gaseous BMe2(OAc), name: (acetato)dimethylborane
functional: ωB97M-V//ωB97X-D3(BJ)
cation energy change on optimisation from the neutral molecule's geometry: -1.13 eV

gaseous AlH2(OH2), name: aquadihydridoaluminium
functional: ωB97M-V//ωB97X-D3(BJ)
cation energy change on optimisation from the neutral molecule's geometry: -1.18 eV

gaseous Co(NH2)(chd), name: amido(1,3-cyclohexadiene)cobalt
functional: ωB97M-V//ωB97X-D3(BJ)
remark: a ground state's spin is unsure; spin-contaminated
cation energy change on optimisation from the neutral molecule's geometry: -0.65 eV
anion relaxation energy (E_relaxed − E_neutral geometry): -0.18 eV

gaseous B(CO), name: carbonylboron
functional: ωB97M-V//ωB97X-D3(BJ)
cation energy change on optimisation from the neutral molecule's geometry: -1.35 eV
anion relaxation energy (E_relaxed − E_neutral geometry): -0.09 eV

gaseous Ti(OMe)4(OH2), name: aquatetramethoxotitanium
functional: ωB97M-V//ωB97X-D3(BJ)
cation energy change on optimisation from the neutral molecule's geometry: -1.10 eV

gaseous B(NH2)3, name: triaminoborane
functional: ωB97M-V//ωB97X-D3(BJ)
cation energy change on optimisation from the neutral molecule's geometry: -0.13 eV

gaseous SnCl3I, name: trichloroiodotin
functional: ωB97M-V//ωB97X-D3(BJ)
cation energy change on optimisation from the neutral molecule's geometry: -0.51 eV
anion relaxation energy (E_relaxed − E_neutral geometry): -1.15 eV

gaseous BH2(NHMe), name: (methylamino)borane
functional: ωB97M-V//ωB97X-D3(BJ)
cation energy change on optimisation from the neutral molecule's geometry: -0.44 eV

gaseous B(PH3), name: (phosphine)boron
functional: ωB97M-V//ωB97X-D3(BJ)
remark: a ground state's spin is unsure
cation energy change on optimisation from the neutral molecule's geometry: -0.29 eV
anion relaxation energy (E_relaxed − E_neutral geometry): -0.32 eV

gaseous GaF(NH2), name: amidofluorogallium
functional: ωB97M-V//ωB97X-D3(BJ)
cation energy change on optimisation from the neutral molecule's geometry: -1.30 eV
anion relaxation energy (E_relaxed − E_neutral geometry): -0.43 eV

gaseous CoI, name: cobalt monoiodide
functional: ωB97M-V//ωB97X-D3(BJ)
cation energy change on optimisation from the neutral molecule's geometry: -0.01 eV

gaseous Sb(OEt)3, name: triethoxoantimony
functional: ωB97M-V//ωB97X-D3(BJ)
energy change on relaxation and rearrangement of the cation after vertical ionization: -1.01 eV

gaseous GeCl3(NC4H8), name: trichloro(pyrrolidino)germane
functional: ωB97M-V//ωB97X-D3(BJ)
cation energy change on optimisation from the neutral molecule's geometry: -0.84 eV

gaseous GeH2(SMe2), name: (dimethyl sulfide)dihydridogermanium
functional: ωB97M-V//ωB97X-D3(BJ)
cation energy change on optimisation from the neutral molecule's geometry: -0.66 eV

gaseous Zr(NCO)(OMe)3, name: (isocyanato)trimethoxozirconium
functional: ωB97M-V//ωB97X-D3(BJ)
cation energy change on optimisation from the neutral molecule's geometry: -0.58 eV

gaseous TiI4, name: titanium tetraiodide
functional: ωB97M-V//ωB97X-D3(BJ)
cation energy change on optimisation from the neutral molecule's geometry: -0.29 eV
anion relaxation energy (E_relaxed − E_neutral geometry): -0.51 eV

gaseous Ni(MeCp)2, name: bis(methylcyclopentadienyl)nickel
functional: ωB97M-V//ωB97X-D3(BJ)
cation energy change on optimisation from the neutral molecule's geometry: -0.39 eV

gaseous SiO, name: silicon monoxide
functional: ωB97M-V//ωB97X-D3(BJ)
cation energy change on optimisation from the neutral molecule's geometry: -0.01 eV

gaseous Zn(OiPr)2, name: diisopropoxozinc
functional: ωB97M-V//ωB97X-D3(BJ)
cation energy change on optimisation from the neutral molecule's geometry: -0.38 eV

gaseous Mg(NMe2)2, name: bis(dimethylamido)magnesium
functional: ωB97M-V//ωB97X-D3(BJ)
cation energy change on optimisation from the neutral molecule's geometry: -0.24 eV

gaseous AlCl3(CO), name: carbonyltrichloroaluminium
functional: ωB97M-V//ωB97X-D3(BJ)
cation energy change on optimisation from the neutral molecule's geometry: -0.61 eV
anion relaxation energy (E_relaxed − E_neutral geometry): -1.18 eV

gaseous BH2(NMe2), name: (dimethylamino)borane
functional: ωB97M-V//ωB97X-D3(BJ)
cation energy change on optimisation from the neutral molecule's geometry: -0.36 eV

gaseous In(hmds), name: (bis(trimethylsilyl)amido)indium
functional: ωB97M-V//ωB97X-D3(BJ)
cation energy change on optimisation from the neutral molecule's geometry: -0.50 eV
anion relaxation energy (E_relaxed − E_neutral geometry): -0.19 eV

gaseous BMe(NEtMe), name: (ethylmethylamido)(methyl)boron
functional: ωB97M-V//ωB97X-D3(BJ)
cation energy change on optimisation from the neutral molecule's geometry: -1.38 eV